Computed values

α-PbO2-type TiO2 supercell of 16 formula units with 1 Ti replaced by Ga and another 1 by V, stress-free, lowest-energy arrangement identified by HSE06 on r²SCAN+rVV10 geometries (remark: the same calculation in r2SCAN+rVV10 missed its lab check; these methods wrongly put other TiO2 phases below rutile; the α-PbO2-type cell's phonons weren't tested) -> energy relative to the rutile phase -9.1 meV per formula unit
(Al, Mo) co-doped anatase TiO2 (2 Al_Ti + 1 Mo_Ti in 8 f.u.), stress-free, lowest-energy arrangement identified by r²SCAN+rVV10 (remark: this method missed its lab check; another form of the cell is lower in this method; these methods wrongly put other TiO2 phases below rutile) -> energy relative to the rutile phase 12.6 meV per formula unit